Computed values

MgIrCoAl (space group F-43m), (110) surface, 4.2 Å film by r2SCAN+SOC => net moment 0.51 μB/atom